Computed values

Compound & Space group & Method & Result \\
\hline
K3AsO4 & #121 & AFQMC on cohesion (with the RPA's size correction) & cohesive energy by AFQMC 3.957 eV per atom; share of the cohesive energy that comes from correlation 45 % \\
Sc4Cr2O9 & P-3c1 & r²SCAN+U & largest atomic moment 2.43 μB; magnetisation 0.00 T; lead of parallel spins over the best other order -12.1 meV per magnetic atom \\
FeO & C2/c & spin-polarised G0W0@HSE06 (with PBEsol+U's spin-orbit coupling added) & splitting of the conduction edge between the spins by G0W0 from HSE06 with spin-orbit coupling 0.00 eV; band gap by G0W0 from HSE06 with spin-orbit coupling 2.39 eV; margin from the conduction edge up to the lowest empty d level by G0W0 from HSE06 with spin-orbit coupling 1.17 eV \\
Ni6GaSn & #123 & DFT (r2SCAN) & bulk modulus 193 GPa \\